A (110)-oriented surface of AlIrMgRh (space group #216) (t_film = 8.5 Å) was studied in optB88-vdW (remark: doubtful), where its density of states within about 0.2 eV of the Fermi level equals 0.590 states/eV per atom.
A (001)-oriented surface of CrB-type strontium monogermanide (t_film = 6.2 Å) was studied in PBEsol, where its density of states within about 0.2 eV of the Fermi level equals 1.033 states/eV per atom.